Computed values

With HSE06, we obtain for monoclinic Ag2BaGeS3Se (P2_1) ((100)-plane biaxial strain: -3%) a lattice constant a of 7.477 Å, a lattice constant b of 6.603 Å, a lattice constant c of 7.936 Å, a density of 5.093 g/cm³, a mean distance to the nearest neighbour of 2.408 Å and a shortest distance from Se to its first shell of neighbours of 2.350 Å.

Calculations on GeSiC (Ima2) (at 9 GPa) with PBEsol yield a volume of 12 Å³ per atom.

Calculations on orthorhombic AlFeMn2Ta2 (Cmcm) with HSE06 (remark: doubtful: it includes the strain energy of another functional's geometry) yield an energy of formation of 0.2 eV per atom.

Calculations on orthorhombic PbZn5Sc2 (Amm2) with r2SCAN yield a density of 7.162 g/cm³, a mean distance to the nearest neighbour of 2.690 Å, a lattice constant a of 4.231 Å, a lattice constant b of 5.774 Å, a lattice constant c of 11.85 Å and a mean distance from the Pb site to its 12 nearest neighbours of 3.047 Å.

With PBEsol, we obtain for orthorhombic V2Hf2SiGe (Cmmm) a volume of 16 Å³ per atom.

With r2SCAN, we obtain for monoclinic Cu2SiTe3 (Cm) (Cm-ordered) a density of states within about 0.4 eV of the Fermi level of 0.314 states/eV per atom and an energy relative to the Cc order of 73.40 meV/atom.

Calculations on tetragonal VCu2NaS4 (P-42m) (in the NaCu2VSe4 lattice) with PBEsol yield a mean electron mass of 2.72 electron masses.

Calculations on CdZn5SSe5 (P3m1) with HSE06 yield a computed band gap of 2.3 eV.